Calculated properties

## 1T-SnS₂, -0.5% [1-100] uniaxial strain
PBE+D3(BJ) results
E_strain: 0.211 meV per atom
uniaxial stress (tension positive): -0.570 GPa

## AgCu2Al (Imm2), -2.4% uniaxial strain along [001], other dimensions held
DFT (PBEsol) results
remark: doubtful
E_strain: 4.878 meV per atom

## A-La₂O₃, +1.5% uniaxial deformation along [1-100], cell otherwise fixed
DFT-LDA results
E_strain: 2.495 meV per atom
uniaxial stress (tension positive): 3.332 GPa

## GeScSbTe₄ (I-4m2, tetragonal), +0.75% [001] uniaxial strain
DFT (PBE) results
E_strain: 0.481 meV per atom
uniaxial stress (tension positive): 0.692 GPa